First-principles data

PBEsol+DMFT gives manganese ditelluride (R3̄m) a highest long-lived on-site d-electron moment in the paramagnetic (PM) phase of 3.298 μ_B and a largest unscreened (instantaneous) d-shell local moment of 3.497 μ_B. PBEsol+DMFT gives YCrCo₆ (P4/mmm) a highest long-lived on-site d-electron moment in the paramagnetic (PM) phase of 0.452 μ_B, a largest unscreened (instantaneous) d-shell local moment of 2.058 μ_B and a mass enhancement m*/m of 1.726. PBEsol+DMFT gives TiMoTaO₆ (P3̄1c) (-3% [112̄0] uniaxial strain) a highest long-lived on-site d-electron moment in the paramagnetic (PM) phase of 2.747 μ_B and a largest unscreened (instantaneous) d-shell local moment of 2.927 μ_B. PBEsol+DMFT gives L10 NiFe (P4/mmm) a highest long-lived on-site d-electron moment in the paramagnetic (PM) phase of 2.070 μ_B and a largest unscreened (instantaneous) d-shell local moment of 2.497 μ_B. PBEsol+DMFT gives SnWMoS₆ (P3m1) a highest long-lived on-site d-electron moment in the paramagnetic (PM) phase of 0.185 μ_B, a largest unscreened (instantaneous) d-shell local moment of 1.831 μ_B and a mass enhancement m*/m of 1.087. PBEsol+DMFT gives HNiS₂ (Pmn2₁) a highest long-lived on-site d-electron moment in the paramagnetic (PM) phase of 0.101 μ_B, a largest unscreened (instantaneous) d-shell local moment of 1.096 μ_B and a mass enhancement m*/m of 1.216. PBEsol+DMFT predicts that CoAuSn (I4/mmm) has a highest long-lived on-site d-electron moment in the paramagnetic (PM) phase of 0.480 μ_B, a largest unscreened (instantaneous) d-shell local moment of 1.478 μ_B and a mass enhancement m*/m of 1.712. PBEsol+DMFT predicts that Pt₅Ni₄Co (P4/mmm) (sheared by +5.4% between the [110] and [001] axes) has a highest long-lived on-site d-electron moment in the paramagnetic (PM) phase of 1.213 μ_B, a largest unscreened (instantaneous) d-shell local moment of 1.767 μ_B and a mass enhancement m*/m of 1.918.